Compound	Symmetry	Theory	Electronic density of states N(EF) with SO coupling [per eV per atom]
cubic Rh4BiSb12	Im-3	r2SCAN meta-GGA	0.24